Simulation summary

[HSE06] ThKRbBr6 [No. 163]: computed E_g^dir = 5.72 eV, computed E_gap with SO coupling = 5.59 eV, computed minimum direct band gap with spin-orbit coupling = 5.60 eV
[HSE06] Tl2CdNpS4 [P2/m]: computed E_g^dir = 1.80 eV